Calculated properties

H dissociation step SiH2N(C(CH3)(NCH(CH3)2))(CH(CH3)2)(ad) → SiHN(C(CH3)(NCH(CH3)2))(CH(CH3)2)(ad) + H(ad) on the Ni/Si-terminated NiSi(111) slab by rev-vdW-DF2 (remark: the surface itself rearranges) => r(Si···H) of the scissile bond in the transition structure 2.21 angstrom, imaginary frequency of the transition state (magnitude, rigid slab) 331 1/cm, transition-state net Bader charge of the adsorbate -0.19 e, ZPE correction to the forward barrier -0.06 eV
polar orthorhombic (Pca21) Hf0.5Zr0.5O2 with La on 6.25% of the cation sites and compensating vacancies on 1.56% of the O sites, clamped to the polar phase's (001) plane at -2% biaxial strain, in its own lowest orientation, one quasi-random Hf15Zr15La2O63 cell by HSE06 on r2SCAN+rVV10 geometries (remark: not checked against measurements) => theoretical band gap (counting any defect levels) 5.09 eV
the gas-phase oxidative addition Ir(hfac)(CO)2 + H2 → IrH2(hfac)(CO)2, hfac: hexafluoroacetylacetonate by transition-state theory with Eckart tunneling on PBE0-D3(BJ)//ωB97X-D3(BJ) (remark: the same calculation in ωB97M-V missed its lab check on rates; may be far slower at low pressure) => log10 rate constant (cm3 molecule-1 s-1, 100 °C, high-P limit) -24.2, log10 rate constant (cm3 molecule-1 s-1, 200 °C, high-P limit) -21.5, log10 rate constant (cm3 molecule-1 s-1, 300 °C, high-P limit) -19.8, log10 rate constant (cm3 molecule-1 s-1, 400 °C, high-P limit) -18.5
gaseous NbOBr, name: bromooxoniobium by ωB97M-V//ωB97X-D3(BJ) (remark: the singlet is spin-contaminated, so the true gap is probably about twice this) => singlet–triplet electronic energy gap (E_S − E_T) 0.29 eV
SiHCl3 on Si-terminated MnP-type RhSi(011), axes b < a < c by rev-vdW-DF2 => ΔE_ZPE upon adsorption -0.01 eV, sum of net atomic Bader charges over the adsorbate -0.04 e, adsorption-induced work function shift Δφ for a surface area of 1.58 nm² per adsorbate 0.01 eV, highest harmonic vibrational frequency of the adsorbate 1976 1/cm
amorphous Ga-Zn mixed oxide with a molar Ga-to-Zn ratio of 1:2, Ga atom (neighbours O at 1.78, 1.86 and 1.87 Å; nearest metal Ga at 2.88 Å; 1.71 Å from the defect) with the most spin in its sphere at an O vacancy (charge +1; the missing O was bonded to 2 Ga and 1 Zn; nearest metals Ga at 1.7 Å, Ga at 1.7 Å, Zn at 2.2 Å, Zn at 2.7 Å and Zn at 3.6 Å) by r²SCAN (remark: not checked against measurements; a learned potential made the glass; this method's Ga and In couplings were 30 to 70% too small in two measured radicals; the isotropic part lacks core polarization; this form is never the stable one in HSE06) => isotropic component of the ⁶⁹Ga hyperfine coupling tensor 816 MHz, principal value of A(⁶⁹Ga) with the smallest magnitude 758 MHz, principal ⁶⁹Ga hyperfine coupling constant of intermediate magnitude 763 MHz, ⁶⁹Ga HFC tensor principal value of greatest magnitude 926 MHz
RuAl (ruthenium monoaluminide) (Pm-3m), V_Ru by r2SCAN + dilute-defect thermodynamics (remark: not checked against measurements) => effective energy of formation of the defect at low temperature, stoichiometric crystal 1.52 eV
Ta2Co (I4/mcm), structure optimized with r2SCAN by HSE06 + Boltzmann transport with a constant mean free path (remark: the same calculation in r2SCAN missed its lab check) => low-field ordinary Hall constant at 295 K for a field applied along the a direction (positive if hole-like) 2.16 ×10⁻¹⁰ m³/C, ordinary Hall coefficient R_0 in the low-field limit (T = 295 K, H ∥ c, negative for electrons) -1.11 ×10⁻¹⁰ m³/C, ordinary Hall effect (OHE) coefficient averaged over orientations at 295 K (weak field, negative for electrons) 1.07 ×10⁻¹⁰ m³/C
the intermediate in the aqueous cleavage of the Si-Br bond of SiH(SiH3)2-Br (a cluster model of silicon after a halogen's etch) by water (helped by HF), 3 further explicit waters, etchant at 1 mol/L, associative path; at this point: adduct by B3LYP-D4/C-PCM => Si–Br_LG distance (LG: leaving group) 2.772 angstrom, Si-O bond length (entering group) 1.869 angstrom, angle of the new bond relative to the bond to the leaving group 176 degrees
added Cu atom in a-Cu50Ta50, geometry-optimized from the largest cavities, site average by r²SCAN (remark: not checked against measurements; a learned potential made the glass) => insertion energy relative to bulk Cu 0.53 eV, transition-state solution energy for the easiest hop, relative to bulk copper 1.45 eV
AlMe3 adsorbed on bare monoclinic HfO2(001), coverage 0.95 per nm², reacted: split into AlC2H6 (on Hf and O) and CH3 (on Hf), 1 Al-C bond opened by HSE06-D3//r2SCAN+rVV10 (remark: not checked against measurements; counts from the monomer, though the vapour can be largely dimers; the surface is metastable, as it has a lower form; other products may be lower) => adsorption energy of the reacted state relative to the gas-phase molecule (negative if exothermic) -3.93 eV
bare wurtzite ZnO(10-10), ordered monolayer of the phosphonic acid C18H39O3P (R-PO(OH)2 → RPO3H* + H*, R = octadecyl, H* on a surface anion), packing density 2.39 molecules/nm², 2 per supercell by optB88-vdW on rev-vdW-DF2 geometries (remark: not checked against measurements; protons moved, so the layer isn't quite the equation's product) => average reaction energy per adsorbate (uncoated surface and gas as reference, negative = favourable) -5.28 eV
layered hexagonal (held flat) Al0.75Sc0.25N with Y on 16.7% of the cation sites, clamped to the wurtzite phase's (0001) plane at +3% biaxial strain, one quasi-random Al28Sc12Y8N48 cell by HSE06 on r2SCAN+rVV10 geometries (remark: not checked against measurements) => valence band offset (this phase's VBM minus the wurtzite film's, aligned on the anions) 0.81 eV, conduction-band minimum (CBM) position vs. that of the WZ film, with energies lined up at the anions -0.41 eV
freestanding monolayer h-BN with B substituted at the N site by HSE06 (remark: such values missed their lab check) => (+1/0) charge transition level above the VBM -0.17 eV, (+1/0) charge transition level relative to the vacuum level -6.74 eV, (0/−1) charge transition level above the VBM 3.77 eV, (0/-1) charge transition level relative to the vacuum level -2.80 eV
monoclinic molybdenum(IV) telluride, structure optimized with r2SCAN, axes chosen so that c > a > b by PBEsol (remark: without dispersion, so weakly bound layers or chains may lie too far apart) => resistivity × mean free path (constant MFP, based on direction-averaged conductivity) 108 ×10⁻¹⁶ Ω m²
O interstitial in 10:1:1 (In:Ga:Zn) amorphous In-Ga-Zn oxide, charge -1, with O bonded to In at 2.17 Å, In at 2.20 Å, In at 2.28 Å, In at 2.61 Å by r²SCAN (remark: a learned potential made the glass) => Bader partial charge on that oxygen -1.06 e
the aqueous conversion of [Ta(C2H4O2)(OH)3(H2O)] (distorted octahedral, singlet, ligand bound by 2 alcohol O) to [Ta(C2H5O2)(OH)4(H2O)] (octahedral, singlet, ligand bound by 1 alcohol O, protonated at alcohol O), balanced by liquid water; ligand, in any protonation state: ethylene glycol by PBE0-D3(BJ)/SMD//B3LYP-D4 with no outer waters (remark: not checked against measurements) => ΔG° at 25 °C 15.6 kJ mol⁻¹
zinc-blende gallium monophosphide (F-43m), Ga_i, spin-1/2 center with charge +2 and near-T_d symmetry by DD-PBE0 on HSE06 geometries => total gallium spin population 0.60 electrons, total phosphorus spin population 0.40 electrons
α-AlF3(01-12), five-coordinated site, reaction Al* + 3 F* + Sn(acac)2(g) → Al vacancy + AlF2(acac)(g) + SnF(acac)(g) at a top Al atom (originally bonded to 5 F), 1.92 nm² supercell by rev-vdW-DF2//r2SCAN+rVV10 (remark: r2SCAN+rVV10 missed its lab check on which materials etch) => overall reaction energy, normalized per atom removed 3.46 eV
a-InGaZnO4 at a low density of 5.53 g/cm³, O atom (bonded to 1 In, 1 Ga and 1 Zn; to 1 In, 2 Ga and 1 Zn without the defect; 3.57 Å from the defect) at an O vacancy (charge +2; the missing O was bonded to 2 In and 1 Ga; nearest metals In at 2.1 Å, In at 2.5 Å, Ga at 2.6 Å, Ga at 3.2 Å and Zn at 3.6 Å) by r²SCAN (remark: such values missed their lab check; a learned potential made the glass; includes a lasting rearrangement of the glass) => ¹⁷O NMR quadrupolar coupling parameter C_Q -3.57 MHz, electric field gradient asymmetry parameter 0.88
Si–N bond cleavage by aqueous HF2⁻ in the silicon nitride cluster model SiF3-NHSiH3, no further explicit waters, etchant at 1 mol/L, associative path by PBE0-D3(BJ)/SMD//B3LYP-D4 (remark: this method missed its lab check; with so few waters the separated reactants lie too high, so the etchant seems too reactive; ωB97M-V's Si-N barriers are far below those from measured etch rates) => largest free energy barrier at 25 °C measured from the reactants or any preceding minimum 38.4 kJ mol⁻¹, decadic logarithm of the Eyring–Polanyi rate per bond in s⁻¹ at 25 °C with etchant at 1 mol dm⁻³ 6.1
amorphous Ga-Zn oxide (Ga:Zn = 5:1), O atom (bonded to 2 Ga and 1 Zn; 3.34 Å from the defect) at interstitial H (charge +1; as a hydroxyl; nearest metals Ga at 2.3 Å, Ga at 2.4 Å, Ga at 2.5 Å, Ga at 2.5 Å and Ga at 3.1 Å) by r²SCAN (remark: such values missed their lab check; a learned potential made the glass) => ¹⁷O NMR quadrupolar coupling parameter C_Q 5.20 MHz, electric field gradient asymmetry parameter 0.68
ReF3⁻ + F dissociation channel of electron attachment to an isolated ReF4 molecule by r2SCAN-D4//ωB97X-D3(BJ) (remark: not checked against measurements) => thermochemical threshold at 0 K 3.13 eV
Cu_2/MgO(100) (clean surface), no reaction with the surface by HSE06+D3(BJ)//r2SCAN+rVV10 (remark: the same calculation in r2SCAN+rVV10 missed its lab check) => energy of the heaped or upright form less the flat-lying form -0.22 eV
H:Si(001)-2×1, reaction SiH3CH3(g) + H* → SiH2CH3* + H2(g) (exchange with a surface group; the two bonds swap partners) at a surface Ge atom next to Ge, cell area 2.36 nm² by transition-state theory on HSE06-D3(BJ)//r2SCAN+rVV10 (remark: not checked against measurements) => log10 of the first-order rate constant in s⁻¹ for barrier crossing from the adsorbed state at 800 °C 3.5
Ti(C6H6)2(g) + 2 SiH4(g) → TiSi2(s) + 2 C6H6(g) + 4 H2(g) by r2SCAN+rVV10//rev-vdW-DF2 (remark: this method missed its lab check, putting depositions too far uphill) => electronic energy change of the reaction, ΔE -1.81 eV, reaction free energy at 200 °C with each gas at 1 bar -3.48 eV, reaction free energy at 300 °C with each gas at 1 bar -3.81 eV, reaction free energy at 400 °C with each gas at 1 bar -4.15 eV
hydroxylated m-ZrO2(-111) surface (4.5 bridging OH/nm²), reaction hexyne → C6H10* (in which its C bonds to the surface's O; hexyne = 3-hexyne), surface cell area 1.33 nm² by HSE06-D3(BJ)//r2SCAN+rVV10 (remark: not checked against measurements) => reaction energy to the adsorbed products, relative to the separated reactants -0.81 eV
the aqueous cleavage of the Si-O bond of Si(NHSiH3)2(OH)-OSiH3 (a cluster model of silicon oxynitride) by F⁻, 3 further explicit waters, etchant at 1 mol/L, associative path by r2SCAN-D4/SMD//B3LYP-D4 (remark: this method missed its lab check) => free energy of the pre-reaction complex with respect to the isolated reactants at 25 °C 15.7 kJ mol⁻¹, free energy of the Si–F bond-forming transition state TS1 relative to the isolated reactants at 25 °C 37.6 kJ mol⁻¹, free energy of the adduct intermediate relative to the isolated reactants at 25 °C 16.4 kJ mol⁻¹, ΔG of TS2 vs. separated reactants (Si–O cleavage, 25 °C) 57.6 kJ mol⁻¹, Gibbs energy ΔG of the post-reactive complex relative to the reactants at infinite separation (25 °C) 30.5 kJ mol⁻¹
single Ru adatom on Si(100)-(2×1), with one NH2 and one H on each dimer, and every NH2 on the same side of the row, including reactions with the surface by rev-vdW-DF2 (remark: the same calculation in r2SCAN+rVV10 missed its lab check; may include a change of the surface itself; an atom lies within the surface; it reacts with the surface, and a lower structure may well be missing) => E_bind vs. free atom (> 0 if bound) 5.43 eV
I loss from adsorbed Mo(NH)I3 to give Mo(NH)I2* and I* on β-Mo2N(001) with Mo/N termination by harmonic transition-state theory on optB88-vdW//rev-vdW-DF2 (remark: the same calculation in rev-vdW-DF2 missed its lab check on barriers; the program warned about an electronic state) => log10 k_fwd (s⁻¹) at 200 °C 12.3, log10 k_fwd (s⁻¹) at 300 °C 12.3, log10 k_fwd (s⁻¹) at 400 °C 12.3, common logarithm of the rate constant of the back reaction in s⁻¹ per site, at 300 °C and unit coverages 6.5
H interstitial in 2:1:3 (In:Ga:Zn) amorphous In-Ga-Zn oxide, mean of the values at the individual sites by HSE06 (relaxed in HSE06) (remark: a learned potential made the glass; not checked against measurements; some of its traps are shallow in r2SCAN, and may ionise in a larger cell) => ΔE(hydride → OH beside 2 trapped e⁻, q = -1) -0.52 eV
3-layer stack of WSi2N4 in AbBcBbA BcCaCcB CaAbAaC stacking, stacking sequence read from the bottom up, capital letters denote anions by optB86b-vdW (remark: not checked against measurements) => ⟨φ⟩_2 − ⟨φ⟩_1 (layer averages of the electrostatic potential at the atoms, numbered from the lowest layer) 141.8 mV, ⟨φ⟩_3 − ⟨φ⟩_2 (layer averages of the electrostatic potential at the atoms, numbered from the lowest layer) 137.3 mV